Q: What does rev-vdW-DF2 give for Ag2TcI6 [R-3] (remark: doubtful: it includes the strain energy of another functional's geometry)?
A: The ΔHf is -0.4 eV per atom.

Q: What does LDA give for Al₂Te₅ [Cmc2₁, no. 36] (remark: doubtful: it includes the strain energy of another functional's geometry)?
A: The ΔHf is -0.3 eV per atom.

Task: estimate the r2SCAN result for ordered PbSe₀.₂₅Te₀.₅S₀.₂₅ [Cmmm, no. 65].
Answer: ΔHf -0.5 eV per atom

Q: What does MS0 give for Ba2Ga6SiGe [Amm2] (remark: doubtful: it includes the strain energy of another functional's geometry)?
A: The ΔHf is -0.4 eV per atom.

Q: What does PET-OMat-S (machine-learned potential) give for Fe2Pt3 [Fdd2]?
A: The ΔHf is -0.1 eV per atom.

Task: estimate the PBEsol result for RuMgAs [P6̄2m, no. 189].
Answer: ΔHf -0.4 eV per atom

Q: What does HSE06 give for Ru₆ZrSc₅ [Immm, no. 71] (remark: doubtful: it includes the strain energy of another functional's geometry)?
A: The ΔHf is -0.8 eV per atom.

Task: estimate the HSE06 result for ordered Sc₃Al₀.₅Ga₀.₅O [Fmmm, no. 69].
Answer: ΔHf -1.5 eV per atom